Simulation summary

The reaction O-H* + RuCpEt(CO)2 → O-Ru(C5H5)(CO)2* + C2H6 (RuCpEt(CO)2 = dicarbonyl(cyclopentadienyl)(ethyl)ruthenium) on Cu2O(100) with 5.6 bridging OH per nm² (a model of copper's native oxide) (1.43 nm² cell, gas at 10 Pa) was studied in transition-state theory on HSE06-D3(BJ)//r²SCAN+rVV10 (remark: r2SCAN+rVV10 missed its lab check on sticking probabilities; with estimated vibrations), where its log10 of the net rate per site in s⁻¹, ignoring competing reactions (150 °C) equals -15.9, its log10 of the net rate per site in s⁻¹, ignoring competing reactions (250 °C) equals -13.2, its log10 of the net rate per site in s⁻¹, ignoring competing reactions (350 °C) equals -11.4 and its log10 of the net rate per site in s⁻¹, ignoring competing reactions (450 °C) equals -10.0. Within LC-ωPBE-D3(BJ)/SMD//B3LYP-D4, aqueous Ge–Ge bond scission in the Ge model cluster Ge(GeH3)(OH)2–GeH3 by HCl (microsolvated by 3 additional waters, 1 M etchant with its components preassociated, direct no-adduct channel other than the lowest identified) (remark: this method missed its lab check; ωB97M-V's barriers for Ge and SiGe are far above those from measured etch rates) is found to have a Gibbs energy barrier at 25 °C (largest rise from the reactants or any minimum reached first) of 144.7 kJ/mol.